Calculated properties

formula & space group & functional & remark & Nb2O5–V2O5 mixing energy (C2/c endmembers as reference) [meV atom⁻¹] \\
\hline
NbVO5 & P-1 & AM05 & doubtful: it includes the strain energy of another functional's geometry & 11.54 \\